At the DFT (r2SCAN) level, the nickel gold silicide Ni3AuSi6 [R-3m, #166] shows an optical absorption per unit volume of a small spherical particle in water between 400 and 700 nm of 11 μm²/μm³ and an optical absorption per unit volume of a small spherical particle in water between 700 and 1350 nm of 5.7 μm²/μm³.
At the r2SCAN+rVV10 level, the sodium silver platinum bromide NaAg2PtBr8 [P2/m, #10] shows an optical absorption per unit volume of a small spherical particle in water between 400 and 700 nm of 11 μm²/μm³ and an optical absorption per unit volume of a small spherical particle in water between 700 and 1350 nm of 4.4 μm²/μm³.
At the DFT (r2SCAN) level, NbZn2 intermetallic [P63/mmc, #194] shows an optical absorption per unit volume of a small spherical particle in water between 400 and 700 nm of 16 μm²/μm³ and an optical absorption per unit volume of a small spherical particle in water between 700 and 1350 nm of 3.5 μm²/μm³.
At the r2SCAN+rVV10 level, the lanthanum gold arsenide La2AuAs [Cmcm, #63] shows an optical absorption per unit volume of a small spherical particle in water between 400 and 700 nm of 17 μm²/μm³ and an optical absorption per unit volume of a small spherical particle in water between 700 and 1350 nm of 11 μm²/μm³.
According to DFT (r2SCAN), the bismuth indium tungsten oxide BiIn2WO8 [Cmmm, #65] has an optical absorption per unit volume of a small spherical particle in water between 400 and 700 nm of 7.5 μm²/μm³ and an optical absorption per unit volume of a small spherical particle in water between 700 and 1350 nm of 15 μm²/μm³.
According to DFT (r2SCAN), Zr3Ti2Ga3 [P63/mcm] has an optical absorption per unit volume of a small spherical particle in water between 400 and 700 nm of 16 μm²/μm³ and an optical absorption per unit volume of a small spherical particle in water between 700 and 1350 nm of 4.6 μm²/μm³.
According to DFT (r2SCAN), the zinc lead arsenide Zn2PbAs2 [P-3m1, #164] has an optical absorption per unit volume of a small spherical particle in water between 400 and 700 nm of 6.2 μm²/μm³ and an optical absorption per unit volume of a small spherical particle in water between 700 and 1350 nm of 1.0 μm²/μm³.
At the DFT (r2SCAN) level, TiZrCN [R3m, #160] shows an optical absorption per unit volume of a small spherical particle in water between 400 and 700 nm of 14 μm²/μm³ and an optical absorption per unit volume of a small spherical particle in water between 700 and 1350 nm of 16 μm²/μm³.
According to DFT (r2SCAN), Mg3Ir4Sn [Pmmm] has an optical absorption per unit volume of a small spherical particle in water between 400 and 700 nm of 19 μm²/μm³ and an optical absorption per unit volume of a small spherical particle in water between 700 and 1350 nm of 7.8 μm²/μm³.
At the r2SCAN+rVV10 level, AuY6Te3Se2 [C2/m, #12] shows an optical absorption per unit volume of a small spherical particle in water between 400 and 700 nm of 21 μm²/μm³ and an optical absorption per unit volume of a small spherical particle in water between 700 and 1350 nm of 10 μm²/μm³.
According to DFT (r2SCAN), the calcium nickel germanide Ca3Ni2Ge4 [C2/m, #12] has an optical absorption per unit volume of a small spherical particle in water between 400 and 700 nm of 18 μm²/μm³ and an optical absorption per unit volume of a small spherical particle in water between 700 and 1350 nm of 7.0 μm²/μm³.
At the DFT (r2SCAN) level, Ti3Al5 intermetallic [P4/mmm, #123] shows an optical absorption per unit volume of a small spherical particle in water between 400 and 700 nm of 14 μm²/μm³ and an optical absorption per unit volume of a small spherical particle in water between 700 and 1350 nm of 4.8 μm²/μm³.